Computed values

AlHCl2 on the Al/Co-terminated (110) surface of CoAl by rev-vdW-DF2 (remark: this method missed its lab check on binding energies) → harmonic ΔG_ads at 200 °C, 10 Pa -1.50 eV, harmonic ΔG_ads at 300 °C, 10 Pa -1.25 eV, harmonic ΔG_ads at 400 °C, 10 Pa -1.01 eV
single Al atom on freestanding 1T-ZrS2 monolayer with one S vacancy in the top S layer, at the transition state for passing through by r²SCAN+rVV10 → distortion energy of the sheet 1.49 eV
H-terminated Si(100)-(2×1) (one H per dimer atom), Cl atom (in AlCl2; bonded to Al; one of 2 alike) of the adsorbed product of the step Si-H* + AlCl3 → Si-AlCl2* + HCl, coverage 0.85 per nm² by HSE06 ΔSCF on r²SCAN+rVV10 geometries (remark: not checked against measurements; the product may have lower forms) → ΔEB(Cl 2p3/2) relative to Al-bonded Cl in AlCl3 gas -2.21 eV
GaN/SiO2 heterostructure formed on the polar surfaces of GaN, Si atom (bonded to 3 O at 1.63 to 1.65 Å; 1.4 Å from the defect's centre; 3.6 Å into the amorphous SiO2 from the interface at the Ga face (0001) of GaN) at an O vacancy (charge 0; 3.6 Å into the amorphous SiO2 from the interface at the Ga face (0001) of GaN) in a stack by HSE06 (remark: one small model of the interface) → net charge on Si from ground-state IAO population analysis 1.37 e
gas-phase reaction BiMe2(NHtBu) → BiMe2 + NHtBu by ωB97M-V//PBE0-D3(BJ) (remark: not checked against measurements) → bond dissociation energy at 298 K (as an enthalpy) 208.2 kJ/mol, Gibbs free energy change of the reaction at 298 K and 1 bar 153 kJ/mol, Gibbs free energy change of the reaction at 500 K and 1 bar 114 kJ/mol, Gibbs free energy change of the reaction at 700 K and 1 bar 75 kJ/mol
cubic Nb (space group Im-3m, No. 229), Nb-site Cd at the energy barrier top for 1/2[1-11] shear on (110) by PBEsol on r²SCAN geometries (remark: not checked against measurements) → segregation energy at the site closest to the fault plane (negative = bound) 0.057 eV
monoclinic ZrHfO4 (space group Pc, No. 7), F(O)–V(Zr) complex, polar orthorhombic phase, Hf and Zr in alternate (001) planes, charge -3, on the O site with 2 Zr at 2.04 to 2.16 Å and 1 Hf at 2.13 Å, atom: F with 1 Hf at 2.11 Å, 1 Zr at 2.19 Å and 2 O at 2.46 to 2.71 Å, part of the defect by HSE06 ΔSCF on r²SCAN geometries (remark: such values missed their lab check, which had only other elements) → F 1s XPS chemical shift vs. F on the O site (q = +1) -1.85 eV
B at the Σ3 (112)[1-10] symmetric tilt grain boundary in bcc Mo, one solute atom per 0.73 nm² by RPBE (remark: the same calculation in r2SCAN missed its lab check) → minimum segregation energy over all sites, relative to an interstitial site in bulk Mo (negative if bound) -1.22 eV
monoclinic HfO2 (space group P21/c), interstitial Ta, net spin 1 μB at charge +4 and 0 μB at charge +3 by HSE06 (remark: the spin is unsure; an unsure charge correction; the host also self-traps holes; such energies were too low in their lab check) → vertical transition energy for radiative hole capture, initial charge state +3 2.29 eV, vertical photoionisation energy for hole release from charge state +4 3.85 eV
Ti substituting for Si at the asymmetric 82° grain boundary (-1 3 -2)/(-1 0 1) in C54 TiSi2, lowest arrangement found, 2.48 antisite atoms per nm², with a the shortest axis and c the longest by LAK + Landauer transport (remark: the same calculation in r2SCAN missed its lab check on pure metals' clean boundaries) → specific resistance 1.90 fΩ m², electron reflection coefficient R (mean), (-1 3 -2) side incidence 54.4 %, electron reflection coefficient R (mean), (-1 0 1) side incidence 55.5 %, Landauer G/A 0.2888 ×10¹⁵ S/m²
hexagonal PtSrAs (space group P63/mmc, No. 194), r2SCAN structure by PBEsol + Boltzmann transport with a constant mean free path (remark: the same calculation in r2SCAN missed its lab check; so anisotropic that a polycrystal's value can lie far from the mean) → apparent carrier density 1/(e·abs(⟨RH⟩)) at 295 K 1.31 ×10²² cm⁻³, Hall-effect mobility at 295 K per nm of carrier mean free path 3.19 cm2/V·s
B-doped wurtzite Ga0.75Sc0.25N with B on 12.5% of cation sites, stress-free, one quasi-random Ga30Sc12B6N48 cell, single domain by r²SCAN (remark: the same calculation in r2SCAN+rVV10 missed its lab check) → piezoelectric strain coefficient d33 12.5 pm/V, piezoelectric strain coefficient d31 -4.7 pm/V, piezoelectric strain coefficient d15 -1.9 pm/V, effective d33,f of a film clamped by its substrate, along c 8.08 pm/V
[In(C3H3NS)(H2O)5]3+ (solvent: water), octahedral, singlet, ligand bound by 1 ring N; ligand, in any protonation state: thiazole by B3LYP-D4/C-PCM with no outer waters → bond distance d(O–H) for the H with the most positive atomic charge 0.974 angstrom, ZPVE 475.8 kJ/mol, CN of In 6
OH-covered Cu2O(100) (5.6 bridging OH per nm²), a model for native Cu oxide, reaction [C6H6N]* + Ru(EtCp)2 → EtCp* + [C6H6N]Ru(EtCp) (Ru(EtCp)2 = bis(ethylcyclopentadienyl)ruthenium) at a full inhibitor layer of aniline (bound by aniline + OH* → C6H6N* + H2O; 4.2 per nm²), less one molecule per cell,, 1.43 nm² cell, gas at 10 Pa by transition-state theory on rev-vdW-DF2//r²SCAN+rVV10 (remark: not checked against measurements; a surface atom is drawn up, over an unknown barrier; from a constrained structure, not a true saddle; the final products' energy is unknown; with estimated vibrations) → log10(r_net / s⁻¹) per site at 150 °C, competing reactions neglected -52.2, log10(r_net / s⁻¹) per site at 250 °C, competing reactions neglected -42.6, log10(r_net / s⁻¹) per site at 350 °C, competing reactions neglected -36.0
a-In-Ga-O (cation ratio In:Ga = 3:1), In atom (bonded to 5 O; to 6 O without the defect; 2.97 Å from the defect) at an O vacancy holding two H (charge +2; as one H on metal and a hydroxyl; the missing O was bonded to 3 In; nearest metals In at 1.8 Å, In at 2.2 Å, In at 2.3 Å, In at 3.7 Å and In at 3.7 Å) by r²SCAN (remark: not checked against measurements; a learned potential made the glass; without the cell's charged background, about 0.2 eV higher per unit of positive charge; with the core hole its sign may differ) → initial-state In 1s core-level shift (CLS) from the mean In binding energy in the defect-free film 0.18 eV, initial-state chemical shift of the In 1s XPS binding energy from the same atom's defect-free value 0.07 eV
a-Al2O3 with surface OH (rearranged structure) after OH → F exchange at 5.4 sites/nm², reaction OH(surface) + 1/2 F2(g) → F(surface) + 1/2 O2(g) + 1/2 H2(g), 1.11 nm² cell by RPBE//r²SCAN+rVV10 (remark: not checked against measurements; a rebuilt layer, which a real surface needn't reach; one patch of a glass that a learned potential made) → mean ΔE_rxn from zero up to this coverage -0.73 eV
bare (0001) face of ruthenium, (cyclopentadienyl)tris(dimethylamido)hafnium adsorbed on a full inhibitor layer of N,N-dimethylaniline (bound by PhNMe2 → C8H10N* + ½ H2; 1.9 per nm²), less one molecule per cell,, 1.57 nm² cell by transition-state theory on r²SCAN+rVV10 (remark: not checked against measurements; with estimated vibrations) → Arrhenius activation energy Ea,des for desorption of the intact molecule, T = 250 °C 1.30 eV, log10(A_des / s⁻¹) for molecular desorption at 250 °C 19.1, lg(k_des/s⁻¹), molecular desorption, T = 150 °C 3.6, lg(k_des/s⁻¹), molecular desorption, T = 250 °C 6.6, lg(k_des/s⁻¹), molecular desorption, T = 350 °C 8.6
Pca2₁ Hf0.5Zr0.5O2 with 6.25% Al on cation sites, compensated by vacancies on 1.56% of O sites, (111) film at +1% biaxial strain, one quasi-random Hf15Zr15Al2O63 cell, uniform polarization reversal with the polar and spacer layers swapping roles by r²SCAN+rVV10 (remark: not checked against measurements) → E_reversed − E_initial (dopants fixed in place) 25.3 meV per formula unit, ½ΔP on switching, c-axis component 40.7 μC/cm2, out-of-plane spontaneous polarization 23.4 μC/cm2
(10-13)[1-210] symmetric tilt grain boundary in AlB2-type TiB2 by PBEsol (remark: not checked against measurements) → grain boundary energy 2.734 J/m2
pseudomorphic iridium on palladium (110) by r²SCAN+rVV10 (remark: this method missed its lab check on wetting; the slab's magnetism may be an artefact) → per-atom energy of added monolayer 2 with the unstrained bulk metal as zero -0.25 eV
an isolated pair of neutral Sr and Hf atoms, lowest electronic state found, spin-unrestricted by scalar-relativistic r²SCAN → number of unpaired electrons (nα − nβ) at r = 2.4 Å 4, number of unpaired electrons (nα − nβ) at r = 2.6 Å 4, number of unpaired electrons (nα − nβ) at r = 2.8 Å 4
2H-WS2 (space group P63/mmc, No. 194), H(S) defect, in the growth that favours it most, with chemical potentials relative to the elements of -0.71 eV for H and -1.37 eV for S by r²SCAN+rVV10 with HSE06 band edges (remark: the defect may not keep this charge in a larger cell; not checked against measurements) → defect formation energy of the -3 charge state for EF at the valence band edge 7.45 eV
uncovered W(100) substrate, one impact of a neutral 15 eV He atom, incident along the normal, on a line that passes 1.41 Å from W at the top and 1.74 Å from W at the top, slab at 0 K, depths below the host's highest atom, negative above it by r²SCAN molecular dynamics (remark: one trajectory, not a mean) → projectile depth d(t = 0.5 fs) -3.22 angstrom, projectile depth d(t = 2.9 fs) -2.57 angstrom, projectile depth d(t = 5.4 fs) -1.92 angstrom, projectile depth d(t = 7.8 fs) -1.27 angstrom, projectile depth d(t = 10.5 fs) -0.63 angstrom, projectile depth d(t = 13.5 fs) 0.00 angstrom
fcc Ir(111) / 1 atomic plane of hcp Ti(0001) / fcc Ir(111) junction, listed from the bottom up, matched at 16:13:16 surface cells, strained by up to 1.8%, each crystal's close-packed rows turned from the last one's by 14° then 14°, the two leads twinned by PBEsol (remark: the same calculation in r2SCAN missed its lab check; an idealized interface; a layer is distorted or partly rebuilt) → Ti/upper Ir interface work of adhesion 6.17 J/m2